DFT results

Task: estimate the r2SCAN result for the (10-12) surface of YThCu6Be4 [P6/mmm].
Answer: work function Φ 3.99 eV

Task: estimate the r2SCAN result for the (20-21) face of Ni3Ga2Ge [P6/mmm, No. 191] (nonmagnetic calculation).
Answer: work function Φ 4.72 eV

Q: What does r2SCAN give for the (310) face of Ca3NTe [Pm-3m, No. 221]?
A: The work function Φ is 2.74 eV.

Q: What does r2SCAN give for the (10-11) surface of HfBe2 [P6/mmm]?
A: The work function Φ is 3.92 eV.

Q: What does r2SCAN give for the (120) face of Ta2NiRhB2 [Pmn21, No. 31] (nonmagnetic calculation)?
A: The work function Φ is 4.68 eV.

Q: What does r2SCAN+rVV10 give for the (10-1) face of Ag2Pd7F18 [P21/c, No. 14]?
A: The work function Φ is 6.67 eV.

Task: estimate the r2SCAN result for the (110) face of NiCuGe2 [Pmma, No. 51] (nonmagnetic calculation).
Answer: work function Φ 4.56 eV

Task: estimate the r2SCAN result for the (21-30) face of NiZn3 [P63/mmc, No. 194] (nonmagnetic calculation).
Answer: work function Φ 4.32 eV

Q: What does r2SCAN give for the (10-11) surface of ZrMoN2 [P63/mmc]?
A: The work function Φ is 2.97 eV.

Task: estimate the r2SCAN result for the (001) face of Ti12Rh8Au5 [I4/mmm, No. 139].
Answer: work function Φ 4.15 eV

Task: estimate the r2SCAN result for the (01-18) face of LiRhAl2 [R-3m, No. 166].
Answer: work function Φ 4.04 eV

Q: What does r2SCAN give for the (112) surface of TiAl2Ge [I4/mmm]?
A: The work function Φ is 4.28 eV.

Q: What does r2SCAN give for the (001) surface of Ti7O13 [C2/m]?
A: The work function Φ is 4.96 eV.

Q: What does r2SCAN+rVV10 give for the (010) surface of CrTa5Te4 [Cmmm] (no spin)?
A: The work function Φ is 3.86 eV.

Q: What does r2SCAN give for the (111) face of SrCoGa6 [P4/mmm, No. 123] (nonmagnetic calculation)?
A: The work function Φ is 3.10 eV.

Task: estimate the r2SCAN result for the (0001) surface of Mo2AuN [R-3m].
Answer: work function Φ 4.76 eV